DFT results

[r²SCAN on r²SCAN+rVV10 geometries] self-standing TiO₂(001) film of 6 cationic layers derived from the bulk brookite structure, top and bottom surfaces each with 1 × (3 O removed, 2 N put in their place) per 50 Å² in-plane cell, indices in the 9.2 × 5.4 × 5.1 Å basis (remark: not checked against measurements): surface formation energy (mean of both faces, relative to the crystal and free NH3 and H2O at 0 K) = 2.6 J/m^2, total energy change from the clean film per replacement of 3 O by 2 N, with NH₃ uptake and H₂O release (exothermic if negative) = 4.438 eV, magnitude of the vacuum-level offset between the two faces = 0.00 eV
[ωB97X-D3(BJ)] gas-phase adduct of AlF₂I with HI preceding protonolysis to AlFI₂ and HF, singlet state: hydrogen–fluorine distance for the bond that the reaction forms = 3.60 Å, H-F MBO (bond formed on reaction) = 0.00
[RPBE on r²SCAN geometries] orthorhombic dinickel silicide (Ni₂Si) in Pnma, iridium diffusing by the vacancy mechanism, substitutional on the Ni site, paired with a Ni vacancy, b < a < c setting, chemical potentials limited by the elemental phases or spontaneous vacancy formation, competing compounds neglected (remark: the same calculation in r2SCAN missed its lab check; diffusion in real samples may be far faster): activation energy for diffusion including vacancy formation in the nickel-rich limit = 2.26 eV, activation energy for diffusion including vacancy formation in the silicon-rich limit = 1.48 eV
[harmonic transition-state theory on r²SCAN+rVV10//rev-vdW-DF2] RhCl(PF₃)₂* → RhCl(PF₃)* + PF₃* on Rh(111) precovered with 12.7 H atoms/nm², surface cell area 1.57 nm² (remark: the same calculation in rev-vdW-DF2 missed its lab check on clean surfaces' barriers; the barrier may be too high, as the path starts above the reactants' lowest state; the slab's lower magnetic state isn't used; may be too fast, as any rise to the separated fragments isn't counted): log10 k_fwd (s⁻¹) at 200 °C = 6.3, log10 k_fwd (s⁻¹) at 300 °C = 7.3, log10 k_fwd (s⁻¹) at 400 °C = 8.0, log₁₀ of the reaction probability per gas-surface collision at 300 °C, without blocking by the layer = 0.0
[rev-vdW-DF2//r²SCAN+rVV10] hydroxylated α-cristobalite SiO₂(101) (single silanols, 4.9 OH/nm²), reaction O-AlMeCl* + N2H4 → O-AlCl(NHNH2)* + CH4 (co-reactant's ligand exchange; following O-H* + AlMe2Cl → O-AlMeCl* + CH4; the grafted Al is bonded to one O and one OH of the surface), 1.63 nm² supercell (remark: not checked against measurements): ΔE from infinitely separated reactants to infinitely separated products = -0.74 eV, overall reaction energy at the most favourable site found (isolated reactants → isolated products) = -1.22 eV, E(adsorbed products before desorption) − E(separated reactants) = -0.91 eV, desorption energy of the gas-phase product = 0.17 eV
[RPBE//r²SCAN+rVV10] S-covered Mo(211) at a coverage of 4.1 S atoms/nm², starting from the clean surface, reaction H2S(g) → S(surface) + H2(g), 0.97 nm² surface cell (remark: r2SCAN+rVV10 missed its lab check; r2SCAN+rVV10's magnetism here may be an artefact): mean energy of reaction for building up this coverage from zero = -2.33 eV
[r²SCAN+rVV10] a-InGaZnO₄ terminated by OH at an areal density of 6.9 nm⁻², band of the O-H stretch of OH bonded to two Zn (one mode per cell) at the reacting site before the step O-H* + WF6 → O-WF5* + HF, cell area 1.2 nm² (remark: not checked against measurements; one small patch, and a learned potential made the glass): per-cell infrared absorption intensity for light polarized normal to the surface = 14 km/mol
[GGA-PBEsol] wurtzite-structure ZnO with 2.08% cation-site occupancy by cerium and 2.08% charge-compensating metal-site vacancies, no applied stress, one SQS realization with cell contents Zn₄₆CeO₄₈ (remark: the same calculation in r2SCAN+rVV10 missed its lab check): optical dielectric constant normal to the c-axis = 5.23, high-frequency relative permittivity ε∞ along c = 5.30
[r²SCAN+rVV10] bare Ru(0001), band of the B-Cl stretch of Cl bonded to B and Ru (mixed with the Ru-B stretch of B bonded to two Cl and three Ru; one mode per cell) at the reacting site after the step BCl3 → BCl2* + Cl*, 1.0 nm² cell (remark: the product may have lower forms): contribution of the assigned motion to the band = 41 %
[HSE] Ge on Si's site with added H near the interface of nitrided SiO2 on the polar faces of 4H-SiC, 3.2 Å from interface 1 into the 4H-SiC, Si-face (0001) 4H-SiC in contact with nitrided SiO₂ (remark: one site in one model): net spin moment, q = 0 = 1 Bohr magnetons, largest atomic Hirshfeld spin population, on Ge, charge state 0 = 0.33 Bohr magnetons
[PBEsol on HSE06 geometries] monoclinic zirconia, technetium atom occupying a zirconium lattice site, charge +1, spin 1, about C1 symmetry, nucleus: Zr with 7 O at 2.04 to 2.28 Å, 3.43 Å from the atom with the most spin: ∫(ρ↑ − ρ↓) dV over the atom's Voronoi cell = 0.007 electrons
[PBEsol on HSE06 geometries] ZrSiO4 in I41/amd, P on Si's site next to a vacancy of Zr, charge 0, spin 1/2, about C1 symmetry, nucleus: Zr with 8 O at 2.12 to 2.28 Å, 4.22 Å from the atom with the most spin (remark: this charge is never the stable one; the isotropic part is numerically unsure by about 3 MHz; the isotropic part lacks core polarization): a_iso(⁹¹Zr) = 1.00 MHz
[HSE] interstitial O near the interface of monoclinic HfO2(001) on amorphous SiO2, 2.1 Å into the monoclinic HfO2 from interface 1, bonded to 1 O at charge +2, bonded to 1 Hf + 2 Si at charge -2 (remark: one site in one model; the defect moves or rebonds away from this site; its depth differs with its charge; this method missed its lab check): A_iso(17O) of the atom with the highest spin population, q = +2 = -41.2 MHz
[r²SCAN+rVV10] clean Ge(001)-2×1 at an in-plane strain of −3.0%, neutral Sb atom on Ge's site, 1.20 nm² surface cell (remark: includes a rearrangement of the surface; the reference has a trapped carrier, so it depends on that one's depth): bond-averaged d(Sb–host) for Sb in the surface atomic layer = 2.70 Å
[DD-PBE0 on HSE06 geometries] baddeleyite-type hafnium oxide, tin atom occupying a hafnium lattice site neighboring a tin atom occupying a hafnium lattice site, charge +1, spin 1/2, about C1 symmetry, nucleus: Hf with 7 O at 2.03 to 2.21 Å, 2.18 Å from the atom with the most spin: ∫(ρ↑ − ρ↓) dV over the atom's Voronoi cell = -0.012 electrons
[HSE06 on r²SCAN geometries] 4H-SiC (P63mc) doped with 7.6×10²⁰ cm⁻³ Ti (1.56% of the Si sublattice), r2SCAN cell dimensions of the dopant-free crystal, periodic neutral dopants, k site 4-fold coordinated by C, local point group 3m, spin-orbit effects excluded (remark: not checked against measurements; another form is close in energy, and other methods may prefer it): ⟨E⟩ − E_VBM of the lowest Ti d conduction-band level = 3.63 eV, minimum energy of the lowest Ti d level in the CB, measured from the valence band maximum = 3.46 eV, lowest CB-resonant Ti d band top above the valence-band top = 3.81 eV, lowest CB Ti d level occupation = 0.0 %, Ti character of the lowest Ti d-derived conduction-band level = 65 %